Simulation summary

PET-OMAD-S (machine-learned potential) run on C1 Ge2 Sn1 (P-6m2) finished: compression modulus = 88 GPa